Computed values

SevenNet-0 (machine-learned potential) predicts that CaO₆SrTa₂ (space group No. 38) has a ΔH_f of -2.77 eV atom⁻¹. DFT-PBE predicts that Co₃NiSb₁₂ (space group No. 148) has a maximum local spin moment of 0.000 Bohr magnetons.